DFT results

* CuS2 (Pa-3), -1% uniaxial strain along [111]: PET-OMat-S (machine-learned potential) E_strained − E_unstrained 0.491 meV per atom, uniaxial stress (tension positive) -0.964 GPa
* Ga8As7P (P3m1), -2.4% (0001) biaxial strain: LDA E_strained − E_unstrained 15.35 meV per atom, direction-averaged in-plane stress σip (positive for tension) -4.782 GPa
* GaAlAsBi (Pmm2), +1% [001] uniaxial strain: PET-OMAD-S (machine-learned potential) E_strained − E_unstrained 0.346 meV per atom, uniaxial stress (tension positive) 0.412 GPa
* FePtNi6 (Pmm2), +0.5% (001) biaxial strain: PET-OMat-S (machine-learned potential) E_strained − E_unstrained 0.582 meV per atom, direction-averaged in-plane stress σip (positive for tension) 1.599 GPa
* BaSrRu2O6 (P4/mmm), -0.5% biaxial strain in the (100) plane: MACE-MPA-0 (machine-learned potential) E_strained − E_unstrained 0.424 meV per atom, direction-averaged in-plane stress σip (positive for tension) -1.057 GPa
* SnGeSi2O8 (P1), -0.5% (001) biaxial strain: PET-MAD-S 1.6 (machine-learned potential) E_strained − E_unstrained 0.086 meV per atom, direction-averaged in-plane stress σip (positive for tension) -0.166 GPa
* InGaN2 (P3m1), +2% biaxial strain in (10-10), no Poisson relaxation: PBEsol E_strained − E_unstrained 11.46 meV per atom, direction-averaged in-plane stress σip (positive for tension) 6.783 GPa
* RbCl (Pm-3m), +3% biaxial strain in the (111) plane: PBEsol E_strained − E_unstrained 4.934 meV per atom, direction-averaged in-plane stress σip (positive for tension) 0.869 GPa
* thiospinel nickel cobalt sulfide, +1.5% [001] uniaxial strain: PET-OMat-S (machine-learned potential) E_strained − E_unstrained 1.372 meV per atom, uniaxial stress (tension positive) 2.058 GPa
* Cd2SeTe (P-4m2), +3% biaxial strain in the (001) plane: PBEsol E_strained − E_unstrained 6.612 meV per atom, direction-averaged in-plane stress σip (positive for tension) 1.167 GPa
* CoAgCu3 (Imm2), -1.5% [010] uniaxial strain: MACE-MPA-0 (machine-learned potential) E_strained − E_unstrained 0.394 meV per atom, uniaxial stress (tension positive) -0.606 GPa
* MnFe2 (P-3m1), -3% (0001) biaxial strain: MEAM (force field) E_strained − E_unstrained 20.80 meV per atom, direction-averaged in-plane stress σip (positive for tension) -9.957 GPa
* ScInAlN3 (P3m1), +0.75% [11-20] uniaxial strain: MACE-MPA-0 (machine-learned potential) E_strained − E_unstrained 0.538 meV per atom, uniaxial stress (tension positive) 2.096 GPa
* Na4TiP2O9 (Cmme), +2% [001] uniaxial strain: PBEsol E_strained − E_unstrained 1.221 meV per atom, uniaxial stress (tension positive) 1.564 GPa
* SnGe2O6 (C2/c), -0.5% (001) biaxial strain: PBEsol E_strained − E_unstrained 0.303 meV per atom, direction-averaged in-plane stress σip (positive for tension) -0.797 GPa
* Ba2SnTiO6 (Amm2), -0.5% (001) biaxial strain: PBEsol E_strained − E_unstrained 0.773 meV per atom, direction-averaged in-plane stress σip (positive for tension) -1.679 GPa